Ag2MgSiTe4 (space group I-42m) | SevenNet-l3i5 (machine-learned potential) | modulus of rigidity (Hill average) 11.28 GPa | VRH Young's modulus 30.70 GPa | second-order elastic constant C$_{11}$ 47.83 GPa | second-order elastic constant C$_{12}$ 33.78 GPa | second-order elastic constant C$_{13}$ 30.71 GPa | second-order elastic constant C$_{33}$ 46.17 GPa
Sb$_2$SO$_6$ (space group C2/c) | MACE-MPA-0+D3(BJ) (machine-learned potential) | modulus of rigidity (Hill average) 19.92 GPa | VRH Young's modulus 50.64 GPa | Poisson's ratio (Hill) 0.272 | polycrystalline longitudinal sound velocity 3.587 km/s | aggregate shear-wave velocity V$_S$ 2.009 km/s | elastic-constant Debye temperature T$_D$ 276.9 K
TaNb$_3$As$_4$ (space group C2) | GGA-PBEsol | modulus of rigidity (Hill average) 99.01 GPa | VRH Young's modulus 251.1 GPa | highest zone-center phonon frequency of the computed cell 298.8 cm^-1 | mixing enthalpy with respect to I41md TaAs and I41md NbAs -1.445 meV atom⁻¹ | Poisson's ratio (Hill) 0.268 | polycrystalline longitudinal sound velocity 5.826 km/s
Pt3Cd2 (space group P-3m1) | PET-MAD-S 1.6 (machine-learned potential) | modulus of rigidity (Hill average) 46.32 GPa | VRH Young's modulus 126.5 GPa | second-order elastic constant C$_{11}$ 204.4 GPa | second-order elastic constant C$_{12}$ 109.2 GPa | second-order elastic constant C$_{13}$ 134.3 GPa | second-order elastic constant C$_{33}$ 265.5 GPa